First-principles data

With DFT (r2SCAN), we obtain for substitutional P (on Ti) at the (113) twin interface in Strukturbericht C54 TiSi2 (1.4 solute atoms per nm², with a the shortest axis and c the longest) a nearest-neighbour P–Si spacing (minimum) of 2.44 Å, a nearest-neighbour P–Ti spacing (minimum) of 2.56 Å, a Q_Bader of solute P of -1.04 e and a GB expansion along the plane normal, referenced to the clean GB of 0.00 Å.